O-precovered Ru(0001) (0.25 ML, hcp sites, 2×2), C atom (bonded to 3 H and C; one of 2 alike) of intact adsorbed Hf(MeCp)2Me(OMe), coverage 0.57 per nm²; r²SCAN+rVV10 (remark: at best metastable, as a reacted form is lower); shortest bond length C-H: 1.09 Å; longest bond length C-H: 1.12 Å; bond length C-C: 1.48 Å; height above the adsorbate-free surface's top heavy atom: 1.7 Å
hydroxylated h-La<sub>2</sub>O<sub>3</sub>(0001) with 10.0 OH nm⁻², C atom (in C6H17HfN2O; bonded to 3 H and N; one of 2 alike) of the adsorbed product of the step O-Hf(NEtMe)3* + H2O → O-Hf(NEtMe)2(OH)* + HNEtMe (earlier: Hf(NEtMe)4 binds at O-H and loses NEtMe as HNEtMe), coverage 0.83 per nm²; r²SCAN+rVV10 (remark: one of several forms of this termination; the surface is metastable, as it has a lower form; the product may have lower forms); shortest bond length C-H: 1.09 Å; longest bond length C-H: 1.11 Å; bond length C-N: 1.44 Å; height above the adsorbate-free surface's top heavy atom: 2.5 Å
clean m-ZrO<sub>2</sub>(-111), C atom (in C2H6N; bonded to 3 H and N; C-N 1.44 Å; one of 3 alike) of the adsorbed product of the step Hf(NMe2)3* → Hf(NMe2)2* + NMe2* (earlier: Hf(NMe2)4 dissociates at its bond to NMe2), coverage 0.75 per nm²; r²SCAN+rVV10 (remark: the product may have lower forms); shortest bond length C-H: 1.09 Å; longest bond length C-H: 1.10 Å; height above the adsorbate-free surface's top heavy atom: 2.1 Å
clean NiSi(010) surface (indexed in Pnma with b as the shortest axis), C atom (bonded to 3 H and N; one of 4 alike) of intact adsorbed W(NtBu)2(NMe2)2, coverage 0.44 per nm²; r²SCAN+rVV10 (remark: the thin slab distorts; the surface is metastable, as it has a lower form; partly dissociated, with a bond stretched by over 18%); shortest bond length C-H: 1.09 Å; longest bond length C-H: 1.10 Å; bond length C-N: 1.46 Å; height above the adsorbate-free surface's top heavy atom: 2.4 Å
bare TiN (100) substrate, C atom (in CH3AlCl; bonded to 3 H and Al) of the adsorbed product of the step AlMe2Cl → AlMeCl* + Me*, coverage 0.86 per nm²; r²SCAN+rVV10 (remark: the program warned about the relaxation's electronic state; the product may have lower forms); shortest bond length C-H: 1.09 Å; longest bond length C-H: 1.10 Å; bond length C-Al: 1.98 Å; height above the adsorbate-free surface's top heavy atom: 2.8 Å
bare AlN (10-10) substrate, C atom (in C9H17HfN2; bonded to 3 H and N; 2.7 Å above the adsorbate-free surface's top heavy atom; one of 2 alike) of reacted HfCp(NMe2)3 (split into C9H17HfN2 (on Al and N) and C2H6N (on Al)), coverage 0.59 per nm²; r²SCAN+rVV10 (remark: other products may be lower); shortest bond length C-H: 1.08 Å; longest bond length C-H: 1.10 Å; bond length C-N: 1.48 Å
(101) surface of α-cristobalite SiO<sub>2</sub> with a single-silanol density of 4.9 nm⁻², C atom (bonded to 2 H and 2 C; one of 3 alike) of intact adsorbed Y(EtCp)3, coverage 0.61 per nm²; r²SCAN+rVV10; shortest bond length C-H: 1.09 Å; longest bond length C-H: 1.10 Å; shortest bond length C-C: 1.50 Å; longest bond length C-C: 1.53 Å; height above the adsorbate-free surface's top heavy atom: 5.9 Å
bare rutile TiO2(110), C atom (in C2H6N; bonded to 3 H and N; one of 2 alike) of reacted Hf(NMe2)4 (split into C6H18HfN3 (on O and Ti) and C2H6N (on Ti)), coverage 0.87 per nm²; r²SCAN+rVV10 (remark: other products may be lower); shortest bond length C-H: 1.09 Å; longest bond length C-H: 1.10 Å; bond length C-N: 1.45 Å; height above the adsorbate-free surface's top heavy atom: 1.8 Å
chlorinated α-Al<sub>2</sub>O<sub>3</sub>(0001) (5.1 terminal Cl/nm², 5.1 bridging OH/nm²), C atom (in C9H21O3Ti; bonded to 3 H and C; one of 6 alike) of the adsorbed product of the step O-H* + Ti(OiPr)4 → O-Ti(OiPr)3* + iPrOH, coverage 0.73 per nm²; r²SCAN+rVV10 (remark: the product may have lower forms); shortest bond length C-H: 1.08 Å; longest bond length C-H: 1.09 Å; bond length C-C: 1.50 Å; height above the adsorbate-free surface's top heavy atom: 1.6 Å
Co(0001) (clean surface), C atom (bonded to 2 H and 2 C; one of 2 alike) of intact adsorbed (benzene)(1,3-cyclohexadiene)ruthenium, coverage 1.19 per nm²; r²SCAN+rVV10 (remark: partly dissociated, with a bond stretched by over 18%); shortest bond length C-H: 1.09 Å; longest bond length C-H: 1.10 Å; shortest bond length C-C: 1.54 Å; longest bond length C-C: 1.55 Å; height above the adsorbate-free surface's top heavy atom: 4.1 Å
bare Ir(111), C atom (bonded to 3 H and Al; C-Al 1.98 Å) of intact adsorbed AlHMe2, coverage 0.98 per nm²; r²SCAN+rVV10 (remark: at best metastable, as a reacted form is lower); shortest bond length C-H: 1.09 Å; longest bond length C-H: 1.13 Å; height above the adsorbate-free surface's top heavy atom: 2.7 Å
Cu(111) (clean surface), C atom (bonded to 3 H and O; one of 4 alike) of intact adsorbed Si(OMe)4, coverage 1.14 per nm²; r²SCAN+rVV10; shortest bond length C-H: 1.09 Å; longest bond length C-H: 1.10 Å; bond length C-O: 1.43 Å; height above the adsorbate-free surface's top heavy atom: 3.8 Å
amorphous HfO2 with 6.7 OH per nm², C atom (bonded to 3 H and N; one of 8 alike) of intact adsorbed Mo(NMe2)4, coverage 0.84 per nm²; r²SCAN+rVV10 (remark: one small patch, and a learned potential made the glass; a lower magnetic state wasn't used; at best metastable, as a reacted form is lower); shortest bond length C-H: 1.09 Å; longest bond length C-H: 1.10 Å; bond length C-N: 1.46 Å; height above the adsorbate-free surface's top heavy atom: 1.7 Å
clean β-Si<sub>3</sub>N<sub>4</sub>(0001) surface, C atom (bonded to 2 H and 2 C; C-C 1.49 to 1.53 Å) of intact adsorbed Ru(EtCp)2, coverage 0.67 per nm²; r²SCAN+rVV10 (remark: the surface is metastable, as it has a lower form; partly dissociated, with a bond stretched by over 18%); shortest bond length C-H: 1.09 Å; longest bond length C-H: 1.10 Å; height above the adsorbate-free surface's top heavy atom: 2.9 Å